Computed values

compound, system, functional, remark, ¹⁷O C_Q [MHz]
"a-InGaZnO4 (low density, 5.24 g/cc)", "O atom (bonded to 2 In and 1 Ga; 3.10 Å from the defect) at an O vacancy (charge +2; the missing O was bonded to 1 In, 1 Ga and 1 Zn; nearest metals In at 2.2 Å, Zn at 2.2 Å, Ga at 2.8 Å, Zn at 3.1 Å and In at 3.5 Å)", LAK on r2SCAN geometries, such values missed their lab check; a learned potential made the glass; includes a lasting rearrangement of the glass, 4.94